| Crystal | Space group | Method | Result |
|---|---|---|---|
| Mn1 Pt12 Sb3 | P4/mmm | r2SCAN meta-GGA | net magnetization 0.00 Bohr magnetons per atom |
| Co12 Hf2 Si7 | P$\bar{6}$ | r2SCAN meta-GGA | bulk modulus B 214 GPa |
| MgTe | P63/m | r2SCAN+rVV10 | VB1–VB2 splitting 0.00 eV |
| Br9 Tl3 V2 | P6$_{3}$/mmc | r2SCAN+U+rVV10 | EFG V$_{zz}$ (V) 7.09 ×10²¹ V/m²; electric field gradient asymmetry η at the vanadium nucleus 0.00; size of the V NMR quadrupolar coupling C$_{Q}$ 8.91 MHz; highest NQR transition frequency for V 1.91 MHz |
| C$_{7}$H$_{8}$MnO$_{7}$ | P3$_{2}$21 | r2SCAN+rVV10 | nearest-neighbour H–O distance 0.96 Å; nearest-neighbour H–C distance 1.09 Å; nearest-neighbour C–O distance 1.27 Å; C–C nearest-neighbor distance 1.39 Å; nearest-neighbour Mn–O distance 2.05 Å |
| Gd2 O1 Se2 | Pnma | r2SCAN shifted to the HSE06 gap | calculated offset of the absorption onset above the band gap 0.34 eV; photon energy hν at the 10 per micron onset of direct absorption 3.20 eV; 589 nm absorption coefficient due to k-conserving transitions 0.00 per μm; theoretical maximum power conversion efficiency of a 0.5 μm thick solar cell from direct absorption 6.4 % |
| C$_{20}$H$_{16}$N$_{2}$O$_{8}$ | P$\bar{1}$ | HSE06 hybrid DFT | calculated VBM–CBM gap 2.67 eV |
| C9H14ClNO6 | C2/c | r2SCAN+rVV10 shifted to the HSE06 gap | RI (long-wavelength limit) 1.70; electronic contribution to the dielectric constant 2.90; RI at 589 nm 1.74; birefringence in the long-wavelength limit 0.307; birefringence at a wavelength of 589 nm 0.340; V$_{d}$ 26 |
| Mn2 N1 Ru1 Zn1 | P4/mmm | r2SCAN meta-GGA | unscreened intraband plasma energy 3.21 eV; lowest of the three principal unscreened plasma energies 2.94 eV; lowest plasmon energy 13.72 eV; α$_{s}$ (opaque sample) 48 %; VLT (10 nm film) 22 %; width of the photon-energy range with hyperbolic dispersion 0.00 eV |
| Ir3 Si1 Y2 | R$\bar{3}$m | r2SCAN meta-GGA | ρλ along the worst axis 16.8 ×10⁻¹⁶ Ω m² |
| face-centered cubic Pb | - | r2SCAN meta-GGA | number of electrons in occupied 6s states per Pb atom 1.8; band center ε_6s − E$_{F}$ of occupied Pb states -8.23 eV; number of electrons in occupied 6p states per Pb atom 2.1; band center ε_6p − E$_{F}$ of occupied Pb states -2.76 eV |
| Sc2Hf3Fe2 | C2/m | r2SCAN meta-GGA | PDOS(E$_{F}$) of scandium 3d orbitals per eV per atom of Sc 0.86; PDOS(E$_{F}$) of hafnium 5d orbitals per eV per atom of Hf 0.71; PDOS(E$_{F}$) of iron 3d orbitals per eV per atom of Fe 0.40 |
| Hf5 N5 O2 | Cm | r2SCAN meta-GGA | unscreened intraband plasma energy 2.87 eV; lowest of the three principal unscreened plasma energies 1.58 eV; lowest plasmon energy 1.48 eV; spectral width of the transmission window above the plasmon 0.50 eV; α$_{s}$ (opaque sample) 71 %; VLT (10 nm film) 75 % |
| Cu3 Dy3 Sb4 | I$\bar{4}$3d | r2SCAN meta-GGA | conduction-band effective mass 0.27 mₑ |
| Cu4 Ga1 Ni4 | I4/mmm | r2SCAN meta-GGA | net magnetization 0.00 Bohr magnetons per atom |
| Na$_{2}$SrP$_{2}$S$_{6}$·8H$_{2}$O | C2/c | HSE06 hybrid DFT | calculated VBM–CBM gap 4.52 eV |